DFT results

Compound, Case, Method, Remark, Result
amorphous SiO2 with 4.1 F per nm², "O atom (bonded to O and Si of the surface) of adsorbed atomic O, coverage 0.69 per nm²", PBEsol ΔSCF on r²SCAN+rVV10 geometries, "its lab check passed, but had no case like this; one small patch, and a learned potential made the glass; the surface is metastable, as it has a lower form; a bond of the surface opens; less sure, as electrons probably drifted into a level that the hole pulls down", "core-level O 1s binding energy (from the vacuum level of the adsorbate-free surface, calibrated to one measured line) 539.69 eV; core-level O 1s binding-energy shift (relative to the substrate's own line) 0.91 eV"
amorphous HfO2 with 6.7 OH groups/nm², "surface O atom (bonded to H and Hf, and to Ge of the adsorbate; 0.1 Å below the adsorbate-free surface's top heavy atom; one of 2 alike) beside intact adsorbed GeCl4, coverage 0.84 per nm²", r²SCAN ΔSCF on r²SCAN+rVV10 geometries, "its lab check passed, but had no case like this; one small patch, and a learned potential made the glass; at best metastable, as a reacted form is lower", "core-level O 1s binding energy (from the vacuum level of the adsorbate-free surface, calibrated to one measured line) 536.69 eV; core-level O 1s binding-energy shift (relative to the substrate's own line) 2.34 eV; initial-state part of the O 1s shift (relative to the substrate's own line) 1.29 eV; final-state (screening) part of the O 1s shift (relative to the substrate's own line) 1.05 eV"